A sheet of W₂S₃Se (#6) (number of layers: 2) was studied in r2SCAN+rVV10 (remark: doubtful), where its conduction band minimum below the vacuum level equals 3.91 eV.
The (010) facet of MnSbS₂Br (#12) (t_film = 5.7 Å) was studied in PBE, where its conduction band minimum below the vacuum level equals 4.40 eV.
A sheet of Bi₂Sb₂SeTe₅ was studied in LDA, where its conduction band minimum below the vacuum level equals 4.58 eV.
The (112̄0) facet of YInN₂ (#166) (t_film = 3.4 Å) was studied in PBE, where its conduction band minimum below the vacuum level equals 3.44 eV.